r²SCAN with semicore states predicts that an In atom (bonded to 6 O at 2.12 to 2.31 Å) in amorphous In-Ga-Zn-O (In:Ga:Zn = 2:3:1) (pristine structure from quench run 4) (remark: such values missed their lab check, which had only other elements; a learned potential made the glass; the sign means little, as η is near 1) has a ¹¹⁵In quadrupolar coupling constant C_Q of -149 MHz.

RPBE//r²SCAN+rVV10 predicts that the etch step *GaF + *N + HF(g) + H2O(g) → *GaF-F + *N-H + H2O(g), where F is shared with Ga (HF splitting its H-F bond over GaF and N, with H2O as the proton's relay) on GaN(0001) with 0.75 ML F (relative to top-layer Ga) (site with one N atom initially bonded to four Ga atoms (1.95, 1.97, 1.98, 1.99 Å), 1.05 nm² surface cell) (remark: not checked against measurements; a barrierless path may exist; a higher saddle may lie on the way; a lower path may exist; other bonds change too; the barrier may be largely the molecule's release from another site; the polar slab has an unscreened field; the product isn't quite the equation's; the saddle covers only a later part of the step; the saddle covers only part of the step) has a reverse barrier from the adsorbed products of 1.23 eV.

r²SCAN molecular dynamics gives the recoil ejection of Cl from the surface of initially bare cubic TaN(100), then modified (N replaced by 3 Cl: 1.3 per nm²) (momentum imparted along the outward normal to the topmost atom, Cl, held to the surface by 1 Cl-Ta bond, 0.77 nm² surface cell at 0 K) (remark: not checked against measurements; the fragment may still share charge with the slab where its flight was stopped; r2SCAN probably overstates the slab's magnetism) an estimated final outward KE of ejected Cl following a recoil of 4.697 eV of 0.15 eV.

PBEsol ΔSCF on r²SCAN+rVV10 geometries predicts that a Br atom (no bond to the surface; accepting 2 H bonds from N) of reacted HBr (split into Br (with no bond to the surface) and H (on N)) on (101) face of alpha-cristobalite (SiO2) bearing 4.9 NH2 groups per square nanometer (surface coverage 0.61 nm⁻²) (remark: not checked against measurements; one of several forms of this termination; the surface is metastable, as it has a lower form; other products may be lower) has a Br 3d5/2 binding energy shift relative to Br bonded to H in gas-phase HBr of -5.82 eV.